Calculations on the band of the rock of CH2 bonded to two C (mixed with the C-C stretch of CH2 bonded to two C; the 3rd highest in wavenumber of 5 such; one mode per cell) at the reacting site after the step O-H* + Ir(EtCp)(cod) → O-Ir(cod)* + EtCpH (cod = 1,5-cyclooctadiene) on OH-terminated α-cristobalite SiO<sub>2</sub>(101) with 4.9 single Si-OH groups per nm² (1.6 nm² per periodic cell) with rev-vdW-DF2 (remark: such values missed their lab check in r2SCAN+rVV10; the product may have lower forms) yield a harmonic wavenumber of 796 cm-1.

With r²SCAN+rVV10, we obtain for the band of the Si-C stretch of CH3 bonded to Si (mixed with the skeletal bend at Si bonded to C and three N; symmetric Si-N stretch of NH bonded to two Si; the higher in wavenumber of 2 such; one mode per cell) at the reacting site after the step N-H* + SiMe2(NMe2)2 → N-SiMe(NMe2)2* + CH4 on β-Si<sub>3</sub>N<sub>4</sub>(0001) functionalized with NH<sub>2</sub> at 6.0/nm² and NH at 6.0/nm² (1.5 nm² per periodic cell) (remark: such values missed their lab check in r2SCAN+rVV10; the product may have lower forms) a harmonic wavenumber of 752 cm-1.